When the reaction Si-O + HCl → Si-Cl + H-O of one molecule with one Si-O bond in SiO2 glass of ordinary density modelled by the bond-switching method (for one representative 1.62 Å Si–O bond, attacked Si coordinated by 4 O, leaving O by 2 Si, Si–O–Si angle 156°) is calculated with PBE0-D3(BJ) on r2SCAN+rVV10 geometries (remark: the glass is a bond-switching model), the calculated gamma-point energy gap of the simulation cell before exposure to the molecule is 8.32 eV and the calculated zone-centre energy gap of the cell before the neighbouring molecule reacts is 7.72 eV.

When the reaction Ge-Ge + HF → Ge-F + H-Ge of one molecule with one Ge-Ge bond in amorphous GeSe (at one 2.62 Å bond picked for a low transition state, with the attacked Ge bonded to 2 Se and 2 Ge, and the leaving Ge to 1 Se and 2 Ge at angles of 81° and 101° to the bond) is calculated with r2SCAN+rVV10 (remark: a learned potential made the glass), the calculated gamma-point energy gap of the simulation cell before exposure to the molecule is 0.90 eV, the calculated zone-centre energy gap of the cell before the neighbouring molecule reacts is 0.86 eV, the calculated E_LUMO − E_HOMO at Γ for the TS cell is 0.79 eV and the calculated zone-centre energy gap of the cell at the product geometry is 0.54 eV.